Calculated properties

With r²SCAN+rVV10, we obtain for a substrate-free Hf0.5Zr0.5O2 film 7 cation layers thick, cut parallel to the (100) plane of the antipolar Pbca crystal (Miller indices referred to a 10.0 × 5.2 × 5.1 Å cell, alternating Hf and Zr planes, clean surface) (remark: not checked against measurements) a layer-averaged bond length for cation layer 7 (layer 1 at the face with the higher vacuum level) of 2.080 angstrom.